{"compound": "monoclinic HfO2", "space_group": "P21/c", "system": "As on O's site, on the O site with 4 Hf neighbours at a mean 2.20 Å, net spin 1 μB at charge +4 and 0 μB at charge +3", "method": "r2SCAN", "remark": "it has rearranged away from the named sites; one charge is never the lowest (negative U); the host also self-traps holes; such energies were too low in their lab check", "vertical photoionisation energy for hole release from charge state +4 [eV]": 1.68}